Q: What does HSE06 give for Hf1 Pu2 Rb3 S6 [C2/m, No. 12]?
A: The calculated band gap E<sub>g</sub> is 0.00 eV.

Task: estimate the HSE06 result for Na3 S8 U1 Y3 [R-3m, No. 166].
Answer: calculated band gap E<sub>g</sub> 2.72 eV

Q: What does HSE06 give for LiBaAs2 [Pnma]?
A: The calculated band gap E<sub>g</sub> is 0.00 eV.

Q: What does HSE06 give for Ge1 In2 Se1 [I-42d, No. 122]?
A: The calculated band gap E<sub>g</sub> is 0.49 eV.

Task: estimate the HSE06 result for Pr1 S6 Tm3 [P2<sub>1</sub>/m, No. 11] (remark: 4f levels left out).
Answer: calculated band gap E<sub>g</sub> 1.77 eV

Q: What does HSE06 give for Ba3 P4 Pd1 [Immm, No. 71]?
A: The calculated band gap E<sub>g</sub> is 0.00 eV.

Q: What does r2SCAN give for In4 O7 Rb2 [P-31m, No. 162]?
A: The calculated band gap E<sub>g</sub> is 2.13 eV.

Q: What does HSE06 give for C<sub>32</sub>H<sub>32</sub>CuN<sub>2</sub>O<sub>10</sub> [P-1, No. 2]?
A: The calculated band gap E<sub>g</sub> is 3.00 eV.

Q: What does HSE06 give for Cd1 Cr2 O8 Tb1 [I-4m2, No. 119] (remark: 4f levels left out)?
A: The calculated band gap E<sub>g</sub> is 1.44 eV.

Task: estimate the HSE06 result for PbScInCl6 [P312].
Answer: calculated band gap E<sub>g</sub> 3.82 eV

Task: estimate the HSE06 result for Au1 O1 Se1 Y1 [Cmme, No. 67].
Answer: calculated band gap E<sub>g</sub> 1.26 eV

Task: estimate the HSE06 result for NiSbSe4 [P2/m].
Answer: calculated band gap E<sub>g</sub> 0.00 eV

Task: estimate the HSE06 result for Cl4 Pt1 Rb2 [P4/mmm, No. 123].
Answer: calculated band gap E<sub>g</sub> 3.50 eV

Q: What does HSE06 give for Ca1 Mg30 Mn1 O32 [P4/mmm, No. 123]?
A: The calculated band gap E<sub>g</sub> is 3.78 eV.

Q: What does HSE06 give for C<sub>8</sub>H<sub>16</sub>CuN<sub>8</sub>Ni [P-1, No. 2]?
A: The calculated band gap E<sub>g</sub> is 3.98 eV.

Q: What does HSE06 give for S6 Tb3 Y1 [R-3, No. 148] (remark: 4f levels left out)?
A: The calculated band gap E<sub>g</sub> is 3.58 eV.